Relaxed structures from a DFT study of vanadium (V, which isn't a vacancy) on Sb's site in BiSbTe3 (P2/m)

They can include metastable forms and reference structures, such as a clean host or a free molecule. Learned potentials proposed many of the starting structures, and made any amorphous part.

A periodic cell (Bi10Sb9Te30V, charge +2), relaxed in r2SCAN+rVV10 with forces of up to 0.10 eV/Å left:
50
Lattice="-7.5259 8.6777 0.0044 5.0161 4.3389 10.3884 2.5098 8.6777 -10.3928" pbc="T T T"
Sb 1.281 10.857 -8.408
Bi -2.52 13.004 -8.395
Te 0.1 8.713 -6.672
Te 0.114 13.033 -6.7
Te 3.703 10.849 -6.622
Te -3.85 15.197 -6.626
Te -1.197 6.504 -3.801
Te -1.202 15.191 -3.751
Te -5.093 13.048 -3.66
Te 2.295 8.922 -3.47
Te -0.942 10.866 -3.496
Te 2.333 12.777 -3.476
Bi 5.061 12.987 -2.051
Sb 1.176 6.508 -1.996
Bi -2.525 8.625 -2.023
Sb -6.281 10.825 -2.027
Bi -2.506 13.072 -1.969
Sb 1.251 15.137 -2.008
Bi -2.493 17.381 -2.032
V 1.192 10.828 -1.914
Te 0.119 8.886 -0.198
Te 3.52 10.856 -0.197
Te 0.155 12.817 -0.174
Te 0.008 4.353 -0.052
Te -3.753 6.519 -0.039
Te 3.747 6.507 -0.018
Te -3.76 10.831 -0.013
Te 3.771 15.192 -0.014
Te 0.022 17.355 -0.044
Bi 2.487 4.339 2.01
Sb -1.236 6.483 2.034
Bi -5.028 8.705 2.019
Bi 2.49 8.71 2.03
Sb -1.235 10.849 1.97
Sb 6.336 10.895 2.034
Bi 2.506 13.009 2.043
Sb -1.255 15.203 1.989
Te 5.117 8.619 3.66
Te -2.403 8.68 3.664
Te -2.407 12.988 3.654
Te 1.208 15.189 3.728
Te 1.22 6.503 3.754
Te 1.206 10.835 3.77
Te 3.808 6.477 6.583
Te -3.704 10.841 6.61
Te -0.093 8.641 6.675
Te -0.055 13.032 6.672
Bi 2.51 8.636 8.32
Sb -1.258 10.813 8.366
Te -2.497 12.989 10.381

A periodic cell (Bi10Sb9Te30V, atomic moments summing to 1.9 μB), relaxed in r2SCAN+rVV10:
50
Lattice="-7.5259 8.6777 0.0044 5.0161 4.3389 10.3884 2.5098 8.6777 -10.3928" pbc="T T T"
Sb 1.286 10.878 -8.431
Bi -2.541 13.031 -8.415
Te 0.086 8.696 -6.687
Te 0.104 13.031 -6.726
Te 3.709 10.849 -6.618
Te -3.846 15.21 -6.623
Te -1.195 6.507 -3.794
Te -1.201 15.177 -3.773
Te -5.09 13.05 -3.69
Te -1.021 10.856 -3.576
Te 2.319 8.845 -3.507
Te 2.351 12.834 -3.501
Bi -2.483 8.681 -2.06
Bi 5.028 12.981 -2.057
Sb 1.226 6.53 -2.007
Sb -6.279 10.839 -2.023
Bi -2.471 13 -2.033
Sb 1.239 15.13 -2.005
Bi -2.53 17.351 -2.044
V 1.239 10.85 -1.851
Te 0.08 8.821 -0.121
Te 3.627 10.854 -0.113
Te 0.097 12.864 -0.11
Te 0.001 4.324 -0.022
Te -3.762 6.512 -0.014
Te 3.748 6.505 0.002
Te -3.764 10.837 -0.01
Te 3.769 15.194 -0.008
Te 0.004 17.349 -0.015
Bi 2.497 4.344 2.022
Sb -1.241 6.496 2.006
Bi -5.035 8.703 2.02
Bi 2.506 8.678 1.996
Sb -1.215 10.843 1.954
Sb 6.314 10.895 2.022
Bi 2.512 13.014 2.021
Sb -1.234 15.201 2.001
Te 5.123 8.634 3.664
Te -2.409 8.66 3.664
Te -2.41 12.989 3.662
Te 1.211 15.189 3.733
Te 1.209 6.499 3.753
Te 1.213 10.843 3.754
Te 3.799 6.496 6.597
Te -3.718 10.83 6.61
Te -0.094 8.655 6.691
Te -0.073 13.031 6.676
Bi 2.519 8.66 8.339
Sb -1.262 10.823 8.387
Te -2.497 13.004 10.381

A periodic cell (Bi10Sb9Te30V, charge -2), relaxed in r2SCAN+rVV10 with forces of up to 0.12 eV/Å left:
50
Lattice="-7.5259 8.6777 0.0044 5.0161 4.3389 10.3884 2.5098 8.6777 -10.3928" pbc="T T T"
Sb 1.278 10.923 -8.446
Bi -2.545 13.028 -8.443
Te 0.061 8.634 -6.653
Te 0.078 13.009 -6.739
Te 3.679 10.845 -6.622
Te -3.89 15.194 -6.649
Te -1.205 6.498 -3.795
Te -1.226 15.188 -3.74
Te -5.083 13.06 -3.639
Te -0.953 10.91 -3.479
Te 2.275 12.77 -3.457
Te 2.278 8.959 -3.432
Bi -2.483 8.687 -2.099
Bi 5.01 12.99 -2.119
Sb 1.228 6.488 -2.036
Sb -6.27 10.829 -1.962
Bi -2.469 13.063 -1.955
Sb 1.262 15.14 -2.032
Bi -2.543 17.366 -2.022
V 1.235 10.862 -1.91
Te 0.095 8.858 -0.11
Te 3.558 10.856 -0.111
Te 0.111 12.821 -0.093
Te -0.028 4.299 0.009
Te -3.801 6.513 -0.012
Te 3.724 6.525 0.033
Te -3.771 10.833 0.006
Te 7.5 13.007 -0.015
Te 3.739 15.172 -0.009
Te -0.039 17.345 0.023
Sb -1.22 10.857 1.916
Bi -5.089 8.697 2.023
Bi 2.477 8.716 2.007
Sb 6.28 10.857 2.007
Sb -1.235 15.188 2.003
Bi 2.497 4.359 2.056
Sb -1.276 6.531 2.066
Bi 2.56 13.029 2.061
Te -2.481 8.604 3.686
Te 5.143 8.594 3.663
Te 1.17 10.862 3.742
Te -2.451 12.992 3.684
Te 1.21 15.184 3.737
Te 1.169 6.498 3.764
Te 3.788 6.5 6.623
Te -3.742 10.822 6.601
Te -0.106 8.678 6.72
Te -0.079 13.038 6.71
Bi 2.516 8.668 8.373
Sb -1.294 10.822 8.418

A periodic cell (Bi10Sb9Te30V, charge -2, atomic moments summing to 3.1 μB), relaxed in r2SCAN+rVV10:
50
Lattice="-7.5259 8.6777 0.0044 5.0161 4.3389 10.3884 2.5098 8.6777 -10.3928" pbc="T T T"
Sb 1.289 10.869 -8.463
Bi -2.544 13.033 -8.434
Te 0.088 13.014 -6.755
Te 0.099 8.679 -6.709
Te 3.707 10.844 -6.645
Te -3.851 15.202 -6.64
Te -1.189 6.516 -3.78
Te -1.22 15.17 -3.769
Te -5.066 13.062 -3.68
Te -1.025 10.853 -3.574
Te 2.331 8.84 -3.509
Te 2.334 12.857 -3.509
Bi 5 12.974 -2.077
Bi -2.543 17.34 -2.053
Sb 1.266 6.543 -2.014
Bi -2.465 8.699 -2.048
Sb -6.278 10.834 -2.004
Bi -2.461 12.993 -2.016
Sb 1.246 15.125 -2.004
V 1.236 10.855 -1.815
Te 0.069 8.803 -0.075
Te 3.644 10.85 -0.077
Te 0.072 12.896 -0.058
Te 0.004 4.321 -0.011
Te -3.766 6.507 -0.018
Te 3.762 6.516 0.008
Te -3.773 10.837 -0.006
Te 3.763 15.181 -0.023
Te -0.014 17.364 -0.009
Sb -1.218 10.85 1.945
Bi 2.505 4.352 2.023
Sb -1.253 6.491 1.989
Bi -5.04 8.693 2.012
Bi 2.504 8.678 2.005
Sb 6.317 10.879 1.974
Bi 2.528 13.01 2.016
Sb -1.214 15.21 2.006
Te -2.431 8.63 3.657
Te 5.129 8.647 3.657
Te 1.207 10.851 3.744
Te -2.414 13.004 3.66
Te 1.235 15.203 3.73
Te 1.197 6.491 3.754
Te 3.79 6.492 6.604
Te -3.724 10.821 6.61
Te -0.087 8.657 6.696
Te -0.066 13.048 6.695
Bi 2.537 8.671 8.34
Sb -1.27 10.814 8.404
Te -2.503 13.009 10.365

A periodic cell (Bi10Sb9Te30V, charge +1, atomic moments summing to 1.2 μB), relaxed in r2SCAN+rVV10 with forces of up to 0.11 eV/Å left:
50
Lattice="-7.5259 8.6777 0.0044 5.0161 4.3389 10.3884 2.5098 8.6777 -10.3928" pbc="T T T"
Sb 1.29 10.86 -8.414
Bi -2.527 13.017 -8.423
Te 0.093 8.695 -6.676
Te 0.112 13.027 -6.716
Te 3.718 10.842 -6.623
Te -3.832 15.196 -6.627
Te -1.187 6.494 -3.806
Te -1.199 15.193 -3.783
Te -5.093 13.024 -3.706
Te -1.001 10.855 -3.582
Te 2.314 8.864 -3.522
Te 2.344 12.808 -3.511
Bi -2.482 8.667 -2.083
Bi -2.469 13.013 -2.053
Bi 5.034 12.971 -2.064
Bi -2.527 17.355 -2.051
Sb 1.225 6.519 -2.018
Sb -6.273 10.821 -2.04
Sb 1.249 15.129 -2.011
V 1.231 10.833 -1.852
Te 0.099 8.832 -0.168
Te 0.122 12.855 -0.151
Te 3.601 10.851 -0.134
Te 0.009 4.335 -0.039
Te -3.75 6.503 -0.027
Te 3.755 6.5 -0.01
Te -3.753 10.83 -0.025
Te 3.774 15.183 -0.016
Te 0.015 17.34 -0.033
Te 0.014 21.669 -0.006
Bi 2.493 4.339 2.007
Sb -1.233 6.474 2.018
Bi -5.023 8.698 2.007
Bi 2.508 8.678 1.993
Sb -1.219 10.844 1.968
Sb 6.331 10.891 2.039
Bi 2.509 13.005 2.024
Sb -1.242 15.208 2.012
Te 5.116 8.623 3.676
Te -2.397 8.667 3.66
Te 1.215 10.827 3.747
Te -2.409 12.981 3.662
Te 1.208 15.183 3.734
Te 1.215 6.494 3.753
Te 3.802 6.48 6.583
Te -3.716 10.828 6.6
Te -0.083 8.654 6.68
Te -0.069 13.023 6.657
Bi 2.52 8.646 8.325
Sb -1.258 10.812 8.37

A periodic cell (Bi20Sb19Te60V, charge -1, atomic moments summing to 2.6 μB), relaxed in r2SCAN+rVV10:
100
Lattice="10.0357 4.3389 -10.3972 -2.5098 13.0166 10.3928 12.5419 4.3389 10.384" pbc="T T T"
Te 7.595 4.327 -6.711
Te 11.221 6.496 -6.646
Te 13.852 6.514 -3.774
Te 6.514 6.512 -3.598
Te 9.887 4.491 -3.547
Te 9.898 8.542 -3.536
Bi 5.072 4.381 -2.051
Bi 12.52 8.667 -2.055
Sb 16.284 6.506 -2.005
Sb 8.789 10.786 -2.016
V 8.785 6.515 -1.849
Te 7.599 4.446 -0.09
Te 11.164 6.501 -0.097
Te 7.6 8.558 -0.103
Te 3.764 2.162 -0.002
Te 3.761 6.502 -0.007
Te 15.058 8.676 -0.013
Te 11.296 10.852 -0.019
Te 7.53 13.024 -0.005
Sb 6.305 6.507 1.942
Sb 13.824 15.189 1.947
Bi 2.496 4.33 2.017
Bi 10.028 4.345 1.992
Sb 13.821 6.507 1.986
Bi 2.498 8.662 2.017
Bi 10.02 8.67 1.979
Bi 17.555 8.669 1.995
Sb 13.819 10.847 1.974
Sb 21.332 10.826 1.986
Sb 6.283 10.855 1.995
Bi 10.028 13.021 2.012
Bi 17.557 13.008 2.016
Sb 6.299 15.175 1.966
Bi 10.016 17.361 2.007
Te 5.09 12.982 3.648
Te 12.623 17.359 3.644
Te 5.094 4.33 3.658
Te 1.19 6.49 3.742
Te 8.717 6.504 3.719
Te 16.226 6.491 3.705
Te 5.093 8.659 3.661
Te 12.606 8.662 3.654
Te 8.721 10.832 3.719
Te 16.249 10.83 3.725
Te 12.618 13 3.665
Te 20.141 12.991 3.676
Te 8.705 15.177 3.735
Te 16.238 15.174 3.726
Te 3.827 6.508 6.633
Te 11.364 6.513 6.629
Te 11.359 10.848 6.627
Te 3.84 10.859 6.633
Te 3.846 15.213 6.626
Te 11.349 15.192 6.622
Te 18.895 15.172 6.614
Te 7.453 4.344 6.698
Te -0.06 8.669 6.698
Te 7.456 8.692 6.699
Te 15.001 8.696 6.694
Te 7.466 13.041 6.686
Te 14.99 13.012 6.689
Te 14.985 17.357 6.7
Bi 10.046 4.335 8.349
Bi 10.046 13.021 8.339
Bi 17.611 12.975 8.323
Bi 17.582 17.332 8.348
Bi 10.004 17.367 8.332
Sb 6.252 6.504 8.392
Sb 13.801 6.515 8.384
Bi 2.521 8.673 8.351
Bi 10.048 8.678 8.35
Sb -1.258 10.835 8.392
Sb 13.791 10.845 8.384
Sb 6.269 10.867 8.385
Bi 2.533 13.033 8.354
Sb 13.785 15.175 8.382
Sb 6.286 15.256 8.358
Te 8.785 6.506 10.377
Te 5.025 8.678 10.379
Te 12.542 8.667 10.38
Te 8.785 10.844 10.378
Te 1.26 10.851 10.376
Te 5.016 13.013 10.391
Te 12.538 13.007 10.379
Te 8.788 15.182 10.38
Te 16.306 15.175 10.378
Te 12.534 17.348 10.376
Te 16.307 19.516 10.361
Sb 11.302 10.829 12.376
Bi 7.515 13.013 12.4
Sb 3.776 15.183 12.367
Sb 11.3 15.18 12.359
Bi 15.027 17.319 12.35
Te 10.103 12.997 14.061
Te 6.208 15.179 14.115
Te 13.733 15.174 14.118
Te 10.104 17.342 14.055
Te 8.849 15.183 17.026
Te 12.484 17.372 17.084
Te 10.037 17.35 20.765

A periodic cell (Bi20Sb19Te60V, charge +1, atomic moments summing to 1.2 μB), relaxed in r2SCAN+rVV10:
100
Lattice="10.0357 4.3389 -10.3972 -2.5098 13.0166 10.3928 12.5419 4.3389 10.384" pbc="T T T"
Te 7.596 4.331 -6.699
Te 11.225 6.522 -6.644
Te 13.855 6.524 -3.772
Te 6.533 6.507 -3.568
Te 9.857 4.55 -3.511
Te 9.866 8.495 -3.499
Bi 5.046 4.36 -2.058
Sb 16.289 6.513 -2.016
Bi 12.527 8.665 -2.043
Sb 8.769 10.811 -2.008
V 8.766 6.522 -1.818
Te 7.623 4.51 -0.153
Te 11.132 6.509 -0.122
Te 7.612 8.526 -0.144
Te 3.761 2.171 -0.013
Te 3.759 6.508 -0.018
Te 15.053 8.685 -0.008
Te 11.293 10.861 -0.015
Te 7.529 13.016 -0.016
Bi 2.489 4.353 2.008
Bi 10.031 4.351 1.997
Sb 6.294 6.52 1.963
Sb 13.817 6.521 1.989
Bi 2.493 8.672 2.006
Bi 10.033 8.686 1.993
Bi 17.563 8.691 1.995
Sb 6.286 10.873 1.997
Sb 13.821 10.86 1.978
Sb 21.333 10.853 1.998
Bi 10.032 13.033 2.007
Bi 17.563 13.027 2.026
Sb 6.298 15.207 1.98
Sb 13.829 15.193 1.951
Bi 10.012 17.379 2.008
Te 5.093 12.981 3.646
Te 12.637 17.409 3.632
Te 5.096 4.359 3.651
Te 1.187 6.505 3.742
Te 8.713 6.518 3.718
Te 16.216 6.501 3.694
Te 5.099 8.658 3.656
Te 12.603 8.68 3.661
Te 8.723 10.847 3.725
Te 16.247 10.843 3.728
Te 12.624 13.035 3.664
Te 20.144 13.006 3.691
Te 8.71 15.193 3.737
Te 16.24 15.199 3.727
Te 3.822 6.508 6.642
Te 11.348 6.517 6.63
Te 3.833 10.849 6.633
Te 11.348 10.856 6.626
Te 3.828 15.196 6.621
Te 11.337 15.202 6.617
Te 18.886 15.185 6.617
Te 7.451 4.354 6.692
Te -0.076 8.655 6.707
Te 7.452 8.688 6.693
Te 14.984 8.694 6.682
Te 14.98 13.019 6.677
Te 7.451 13.052 6.689
Te 14.979 17.367 6.688
Bi 10.035 4.339 8.347
Bi 10.04 8.684 8.347
Bi 10.037 13.026 8.341
Bi 17.59 12.993 8.319
Bi 17.571 17.35 8.34
Bi 10.013 17.376 8.337
Sb 6.254 6.504 8.387
Sb 13.788 6.517 8.372
Bi 2.517 8.675 8.354
Sb -1.271 10.844 8.386
Sb 13.785 10.848 8.374
Sb 6.261 10.856 8.38
Bi 2.514 13.024 8.35
Sb 6.262 15.235 8.362
Sb 13.779 15.186 8.362
Te 12.546 4.341 10.372
Te 8.782 6.516 10.385
Te 5.024 8.694 10.382
Te 12.538 8.676 10.378
Te 1.252 10.86 10.38
Te 8.782 10.855 10.38
Te 5.022 13.039 10.364
Te 12.536 13.016 10.377
Te 8.784 15.197 10.372
Te 16.308 15.184 10.37
Te 12.527 17.358 10.371
Te 16.306 19.526 10.364
Bi 15.025 17.334 12.349
Sb 11.297 10.847 12.386
Bi 7.52 13.03 12.394
Sb 3.777 15.195 12.369
Sb 11.295 15.187 12.363
Te 10.097 13.011 14.064
Te 6.207 15.202 14.112
Te 13.733 15.181 14.111
Te 10.091 17.355 14.051
Te 8.841 15.197 17.02
Te 12.467 17.36 17.078

A periodic cell (Bi20Sb19Te60V, atomic moments summing to 1.8 μB), relaxed in r2SCAN+rVV10:
100
Lattice="10.0357 4.3389 -10.3972 -2.5098 13.0166 10.3928 12.5419 4.3389 10.384" pbc="T T T"
Te 7.595 4.335 -6.717
Te 11.22 6.51 -6.652
Te 13.858 6.514 -3.78
Te 6.566 6.503 -3.56
Te 9.871 4.513 -3.534
Te 9.86 8.476 -3.495
Bi 5.051 4.358 -2.045
Sb 16.288 6.501 -2.015
Bi 12.534 8.668 -2.046
Sb 8.775 10.798 -2.003
V 8.772 6.504 -1.794
Te 7.614 4.496 -0.136
Te 11.101 6.512 -0.136
Te 7.6 8.541 -0.109
Te 3.775 2.177 -0.021
Te 3.76 6.508 -0.008
Te 15.043 8.673 -0.021
Te 11.291 10.854 -0.011
Te 7.525 13.017 -0.011
Sb 13.829 15.185 1.941
Bi 2.492 4.337 2.015
Bi 10.023 4.348 2.013
Sb 6.29 6.518 1.971
Sb 13.832 6.512 2.008
Bi 2.485 8.664 2.021
Bi 10.019 8.684 2.004
Bi 17.564 8.685 1.989
Sb 21.337 10.846 1.983
Sb 6.274 10.869 2.009
Sb 13.814 10.856 1.978
Bi 10.027 13.031 2.012
Bi 17.556 13.016 2.018
Sb 6.297 15.193 1.958
Bi 10.009 17.367 1.997
Te 5.09 4.348 3.666
Te 8.712 6.517 3.741
Te 16.22 6.501 3.709
Te 5.088 8.676 3.669
Te 12.604 8.681 3.668
Te 16.245 10.841 3.729
Te 8.716 10.851 3.733
Te 5.083 13.002 3.655
Te 12.615 13.032 3.666
Te 20.142 13.009 3.685
Te 8.707 15.208 3.733
Te 16.237 15.195 3.73
Te 12.623 17.389 3.651
Te 1.181 6.495 3.752
Te 3.818 6.492 6.625
Te 11.362 6.508 6.621
Te 3.832 10.846 6.619
Te 11.359 10.848 6.613
Te 3.839 15.198 6.617
Te 11.345 15.19 6.606
Te 18.894 15.163 6.614
Te 7.454 4.335 6.685
Te -0.066 8.65 6.691
Te 7.455 8.674 6.688
Te 14.999 8.681 6.685
Te 7.461 13.03 6.677
Te 14.994 13.004 6.678
Te 14.987 17.35 6.68
Bi 10.043 4.335 8.336
Bi 2.513 8.678 8.342
Bi 10.047 8.687 8.337
Bi 2.528 13.026 8.342
Bi 10.038 13.024 8.332
Bi 17.599 12.991 8.336
Bi 17.579 17.339 8.337
Bi 10.007 17.368 8.318
Sb 6.257 6.503 8.38
Sb 13.795 6.51 8.372
Sb -1.26 10.831 8.38
Sb 6.262 10.865 8.377
Sb 13.792 10.851 8.374
Sb 6.276 15.241 8.36
Sb 13.783 15.183 8.37
Te 8.779 6.509 10.372
Te 5.022 8.683 10.382
Te 12.542 8.674 10.372
Te 8.781 10.849 10.374
Te 1.26 10.852 10.371
Te 5.017 13.02 10.38
Te 12.539 13.012 10.376
Te 8.782 15.191 10.376
Te 16.302 15.174 10.371
Te 12.534 17.352 10.373
Te 16.303 19.517 10.354
Sb 11.299 10.836 12.378
Bi 7.518 13.013 12.393
Sb 3.763 15.171 12.397
Sb 11.296 15.175 12.356
Bi 15.025 17.323 12.35
Te 10.102 13.015 14.062
Te 6.212 15.2 14.125
Te 13.722 15.191 14.121
Te 10.085 17.354 14.059
Te 8.847 15.172 17.013
Te 12.476 17.35 17.071
Te 10.032 17.353 20.76

A periodic cell (Bi20Sb19Te60V, charge -1, atomic moments summing to 2.5 μB), relaxed in r2SCAN+rVV10:
100
Lattice="10.0357 4.3389 -10.3972 -2.5098 13.0166 10.3928 12.5419 4.3389 10.384" pbc="T T T"
Te 7.597 4.332 -6.707
Te 11.216 6.506 -6.634
Te 13.856 6.503 -3.783
Te 6.511 6.502 -3.608
Te 9.893 4.485 -3.542
Te 9.887 8.524 -3.544
Bi 5.069 4.375 -2.058
Bi 12.516 8.667 -2.058
Sb 16.284 6.501 -2.007
Sb 8.795 10.786 -2.023
V 8.778 6.505 -1.844
Te 7.597 4.447 -0.091
Te 11.159 6.501 -0.1
Te 7.599 8.549 -0.101
Te 3.767 2.167 -0.005
Te 3.762 6.503 -0.007
Te 15.056 8.673 -0.016
Te 11.297 10.851 -0.017
Te 7.529 13.021 -0.006
Sb 6.303 6.505 1.946
Sb 13.826 15.197 1.946
Bi 2.499 4.329 2.023
Bi 10.028 4.347 1.992
Sb 13.819 6.51 1.987
Bi 2.496 8.663 2.024
Bi 10.027 8.669 1.985
Bi 17.55 8.673 1.999
Sb 21.329 10.832 1.991
Sb 6.283 10.854 1.99
Sb 13.82 10.851 1.98
Bi 10.029 13.022 2.016
Bi 17.558 13.009 2.021
Sb 6.304 15.173 1.961
Bi 10.025 17.367 2.007
Te 5.103 4.344 3.666
Te 8.713 6.513 3.736
Te 16.221 6.501 3.721
Te 5.104 8.675 3.664
Te 12.611 8.675 3.668
Te 8.714 10.842 3.733
Te 16.242 10.845 3.742
Te 5.092 12.993 3.661
Te 12.619 13.023 3.673
Te 20.145 13.01 3.697
Te 8.711 15.194 3.743
Te 16.234 15.189 3.742
Te 12.631 17.382 3.664
Te 1.182 6.501 3.763
Te 3.826 6.496 6.62
Te 11.367 6.5 6.618
Te 11.364 10.841 6.616
Te 3.838 10.851 6.621
Te 3.849 15.195 6.611
Te 11.354 15.185 6.612
Te 18.9 15.155 6.605
Te 7.451 4.326 6.685
Te -0.065 8.66 6.682
Te 7.455 8.674 6.687
Te 14.994 8.677 6.68
Te 7.46 13.027 6.677
Te 14.989 13.001 6.679
Te 14.983 17.344 6.683
Bi 10.046 4.331 8.342
Bi 2.517 8.677 8.344
Bi 10.049 8.679 8.344
Bi 10.044 13.022 8.336
Bi 17.607 12.973 8.316
Bi 17.584 17.331 8.343
Bi 10.006 17.367 8.326
Sb 6.25 6.498 8.387
Sb 13.805 6.511 8.38
Sb -1.258 10.826 8.392
Sb 13.796 10.841 8.378
Sb 6.267 10.865 8.382
Bi 2.534 13.034 8.352
Sb 6.282 15.247 8.356
Sb 13.786 15.175 8.379
Te 8.784 6.504 10.376
Te 5.024 8.678 10.378
Te 12.544 8.669 10.377
Te 1.261 10.85 10.376
Te 8.785 10.843 10.377
Te 5.017 13.011 10.392
Te 12.541 13.007 10.377
Te 8.787 15.183 10.379
Te 16.305 15.173 10.373
Te 12.536 17.346 10.377
Te 16.306 19.516 10.359
Sb 11.302 10.832 12.38
Bi 7.515 13.015 12.404
Sb 3.775 15.186 12.372
Sb 11.299 15.182 12.361
Bi 15.03 17.322 12.355
Te 10.107 13.016 14.072
Te 6.202 15.198 14.128
Te 13.729 15.192 14.134
Te 10.104 17.36 14.063
Te 8.856 15.168 17.011
Te 12.48 17.348 17.074
Te 10.034 17.352 20.766

A periodic cell (Bi10Sb9Te30V, charge +1, net moment 1 μB), relaxed in HSE06:
50
Lattice="-7.5259 8.6777 0.0044 5.0161 4.3389 10.3884 2.5098 8.6777 -10.3928" pbc="T T T"
Te -5.011 17.341 -10.383
Bi -2.531 13.023 -8.452
Sb 1.294 10.862 -8.426
Te 0.121 13.043 -6.773
Te 0.087 8.682 -6.715
Te 3.721 10.845 -6.666
Te -3.833 15.187 -6.665
Te -1.167 6.505 -3.76
Te -5.1 13.011 -3.694
Te -1.189 15.181 -3.743
Te -0.999 10.839 -3.559
Te 2.313 8.853 -3.509
Te 2.339 12.83 -3.484
Bi -2.471 8.683 -2.081
Sb -6.267 10.814 -2.051
Bi -2.46 12.982 -2.069
Bi 5.007 12.969 -2.061
Bi -2.542 17.339 -2.051
Sb 1.253 6.519 -2.022
Sb 1.259 15.119 -2.01
V 1.251 10.83 -1.792
Te 0.096 8.828 -0.166
Te 0.117 12.847 -0.154
Te 3.609 10.851 -0.124
Te 0.009 4.33 -0.023
Te -3.76 6.499 -0.024
Te 3.757 6.503 -0.01
Te -3.753 10.826 -0.021
Te 3.772 15.187 -0.012
Te 0.012 17.347 -0.016
Bi 2.499 4.349 1.997
Sb -1.233 6.486 2.016
Bi -5.027 8.702 1.992
Bi 2.506 8.675 1.974
Sb -1.227 10.848 1.982
Sb 6.34 10.892 2.031
Bi 2.5 13.004 2.016
Sb -1.25 15.221 2.026
Te -2.398 8.669 3.645
Te 1.221 6.506 3.706
Te 5.11 8.624 3.663
Te 1.208 10.826 3.716
Te -2.401 12.983 3.653
Te 1.186 15.18 3.689
Te 3.808 6.486 6.627
Te -3.723 10.829 6.641
Te -0.084 8.67 6.708
Te -0.084 13.016 6.676
Bi 2.527 8.653 8.337
Sb -1.254 10.806 8.379

A periodic cell (Bi10Sb9Te30V, net moment 2 μB), relaxed in HSE06:
50
Lattice="-7.5259 8.6777 0.0044 5.0161 4.3389 10.3884 2.5098 8.6777 -10.3928" pbc="T T T"
Sb 1.29 10.879 -8.443
Bi -2.541 13.028 -8.445
Te 0.115 13.055 -6.786
Te 0.084 8.682 -6.734
Te 3.716 10.857 -6.677
Te -3.846 15.201 -6.681
Te -1.183 6.509 -3.744
Te -5.105 13.037 -3.657
Te -1.199 15.176 -3.724
Te 2.315 8.855 -3.48
Te -1.005 10.844 -3.527
Te 2.33 12.821 -3.451
Bi -2.485 8.684 -2.057
Sb 1.246 6.536 -2.007
Sb -6.281 10.834 -2.018
Bi -2.472 12.985 -2.034
Bi 5.015 12.977 -2.043
Sb 1.239 15.127 -2
Bi -2.544 17.345 -2.028
V 1.247 10.84 -1.792
Te 0.089 8.838 -0.131
Te 3.62 10.849 -0.112
Te 0.103 12.846 -0.128
Te 0 4.326 -0.018
Te -3.763 6.51 -0.016
Te 3.753 6.507 0.003
Te -3.762 10.834 -0.011
Te 3.768 15.195 -0.003
Te 0.01 17.348 -0.014
Bi 2.501 4.353 2.002
Sb -1.24 6.505 2.004
Bi -5.026 8.707 1.999
Bi 2.509 8.678 1.982
Sb -1.221 10.85 1.959
Sb 6.319 10.898 2.012
Bi 2.507 13.016 2.007
Sb -1.243 15.215 2.009
Te 5.125 8.63 3.641
Te -2.403 8.67 3.637
Te -2.405 12.991 3.637
Te 1.212 6.513 3.702
Te 1.208 10.844 3.706
Te 1.199 15.19 3.683
Te 3.802 6.492 6.649
Te -0.101 8.662 6.731
Te -3.723 10.829 6.668
Te -0.088 13.027 6.707
Bi 2.52 8.66 8.355
Sb -1.261 10.819 8.398
Te -2.504 13.007 10.391

A periodic cell (Bi10Sb9Te30V, charge -1, net moment 3 μB), relaxed in HSE06:
50
Lattice="-7.5259 8.6777 0.0044 5.0161 4.3389 10.3884 2.5098 8.6777 -10.3928" pbc="T T T"
Te -5.01 17.349 -10.385
Sb 1.287 10.883 -8.451
Bi -2.549 13.039 -8.437
Te 0.107 13.034 -6.781
Te 0.086 8.674 -6.732
Te 3.718 10.859 -6.676
Te -3.84 15.199 -6.677
Te -1.178 6.521 -3.739
Te -5.092 13.03 -3.662
Te -1.197 15.161 -3.732
Te -1.063 10.838 -3.576
Te 2.353 8.779 -3.535
Te 2.356 12.9 -3.512
Bi -2.47 8.699 -2.053
Sb 1.283 6.554 -2.019
Sb -6.277 10.84 -2.014
Bi -2.452 12.967 -2.035
Bi 4.987 12.986 -2.047
Sb 1.258 15.108 -2.017
Bi -2.552 17.329 -2.037
V 1.248 10.835 -1.807
Te 0.052 8.783 -0.073
Te 3.669 10.848 -0.071
Te 0.071 12.892 -0.077
Te -0.01 4.314 0.003
Te -3.771 6.501 -0.005
Te 3.752 6.514 0.008
Te -3.767 10.838 -0.009
Te 3.77 15.19 -0.008
Te 0 17.368 0.009
Sb -1.206 10.853 1.938
Bi 2.505 4.36 2.007
Sb -1.246 6.507 1.995
Bi -5.029 8.698 2.002
Bi 2.505 8.679 1.98
Sb 6.31 10.881 1.982
Bi 2.514 13.019 2.007
Sb -1.23 15.216 2.015
Te 5.121 8.649 3.643
Te -2.408 8.651 3.641
Te -2.406 13.013 3.642
Te 1.203 6.512 3.706
Te 1.2 10.849 3.703
Te 1.193 15.191 3.697
Te 3.803 6.499 6.651
Te -0.092 8.67 6.729
Te -3.736 10.826 6.665
Te -0.095 13.027 6.719
Bi 2.535 8.671 8.356
Sb -1.272 10.814 8.408
